{"compound": "BaPdRhGe2", "space_group": "I-4m2, No. 119", "method": "r2SCAN+SOC", "density of states within about 0.4 eV of the Fermi level [states/eV per atom]": 0.579}
{"compound": "pyrochlore Y2V2O7", "system": "substitutional Ta on the vanadium site, 1-in-8 replacement", "method": "PBEsol", "density of states within about 0.4 eV of the Fermi level [states/eV per atom]": 0.374, "spin polarisation near the Fermi level [%]": 98.51, "net spin moment of the cell [μB]": 8, "largest spin moment on one atom [μB]": 1.141}
{"compound": "Y2ScIrGa3Ge2", "space_group": "Amm2", "method": "HSE06", "density of states within about 0.4 eV of the Fermi level [states/eV per atom]": 0.222}
{"compound": "Sc2IrCu", "space_group": "Fm-3m, No. 225", "system": "substitutional W on the Sc site, 1-in-16 replacement", "method": "EV93", "density of states within about 0.4 eV of the Fermi level [states/eV per atom]": 0.634}
{"compound": "BaLaRu2Ge2", "space_group": "P4mm, No. 99", "system": "substitutional Ag on the Ru site, 1-in-8 replacement", "method": "HSE06", "density of states within about 0.4 eV of the Fermi level [states/eV per atom]": 0.533}
{"compound": "D019 WIr3", "system": "substitutional vanadium on the W site, 1-in-6 replacement", "method": "r2SCAN", "density of states within about 0.4 eV of the Fermi level [states/eV per atom]": 0.517}
{"compound": "NiAl8", "space_group": "I4/mmm, No. 139", "system": "neutral Al vacancy defect (next to 10 Al and 2 Ni), 27 atoms per supercell", "method": "HSE06", "remark": "doubtful", "density of states within about 0.4 eV of the Fermi level [states/eV per atom]": 0.387}
{"compound": "Ag14InSn", "space_group": "P4/mmm", "system": "neutral O interstitial, 32-atom cell", "method": "r2SCAN+rVV10", "density of states within about 0.4 eV of the Fermi level [states/eV per atom]": 0.257}
{"compound": "La3O8", "space_group": "P-31m", "method": "HSE06", "density of states within about 0.4 eV of the Fermi level [states/eV per atom]": 0.796}
{"compound": "HfZrSe2Te2", "space_group": "P3m1", "method": "rev-vdW-DF2", "remark": "doubtful", "density of states within about 0.4 eV of the Fermi level [states/eV per atom]": 0.275}
{"compound": "Sr3Pd4Sn7", "space_group": "P-1, No. 2", "system": "substitutional Au on the Pd site (5-fold site), 1-in-8 replacement", "method": "PBEsol", "density of states within about 0.4 eV of the Fermi level [states/eV per atom]": 0.448}
{"compound": "Ag5Cu4", "space_group": "R3, No. 146", "method": "rMS-RPBEl", "density of states within about 0.4 eV of the Fermi level [states/eV per atom]": 0.284}
{"compound": "Rh2Pt", "space_group": "Pnma", "system": "neutral Rh vacancy (site 1 of 2), 24-atom cell", "method": "HSE06", "density of states within about 0.4 eV of the Fermi level [states/eV per atom]": 1.028}
{"compound": "MnPSe4", "space_group": "C2/m, No. 12", "system": "substitutional Cl on the Se site (next to 1 Mn and 2 P), 1-in-24 replacement", "method": "r2SCAN+rVV10", "density of states within about 0.4 eV of the Fermi level [states/eV per atom]": 0.295, "spin polarisation near the Fermi level [%]": 35.14, "net spin moment of the cell [μB]": 14.12, "largest spin moment on one atom [μB]": 3.226}
{"compound": "Mg3YPd4", "space_group": "P4/mmm", "system": "Sc substituting for Y, 1 in 4", "method": "PBEsol", "density of states within about 0.4 eV of the Fermi level [states/eV per atom]": 0.402}
{"compound": "HfPd5Si", "space_group": "Cmmm, No. 65", "method": "r2SCAN", "density of states within about 0.4 eV of the Fermi level [states/eV per atom]": 0.246}
{"compound": "Hf2TiV2S10", "space_group": "P-3m1, No. 164", "system": "neutral S vacancy defect (site 2 of 5), 45 atoms per supercell", "method": "r2SCAN+rVV10", "density of states within about 0.4 eV of the Fermi level [states/eV per atom]": 0.377, "spin polarisation near the Fermi level [%]": 84.35, "net spin moment of the cell [μB]": 8.001, "largest spin moment on one atom [μB]": 1.249}
{"compound": "Mg2Rh3In", "space_group": "Cmmm, No. 65", "system": "neutral In vacancy defect, 54 atoms per supercell", "method": "OFR2", "density of states within about 0.4 eV of the Fermi level [states/eV per atom]": 0.634}
{"compound": "La2CuGa4Al3", "space_group": "C222, No. 21", "system": "substitutional Si on the Ga site (site 2 of 3), 1-in-12 replacement", "method": "SG4", "density of states within about 0.4 eV of the Fermi level [states/eV per atom]": 0.336}
{"compound": "NbRuCu", "space_group": "I4mm, No. 107", "method": "mBEEF", "density of states within about 0.4 eV of the Fermi level [states/eV per atom]": 0.591}
{"compound": "YPt4GaAl2", "space_group": "R-3m", "system": "Pb substituting for Ga, 1 in 4", "method": "HSE06", "density of states within about 0.4 eV of the Fermi level [states/eV per atom]": 0.205}
{"compound": "LaZnGe", "space_group": "Cmcm", "method": "LDA", "density of states within about 0.4 eV of the Fermi level [states/eV per atom]": 0.577}
{"compound": "Pt4SSe5Te2", "space_group": "P3m1, No. 156", "method": "HSE06", "density of states within about 0.4 eV of the Fermi level [states/eV per atom]": 0.220}
{"compound": "khatyrkite (Al2Cu)", "system": "neutral Al antisite on the Cu site, 24 atoms per supercell", "method": "r2SCAN", "density of states within about 0.4 eV of the Fermi level [states/eV per atom]": 0.297}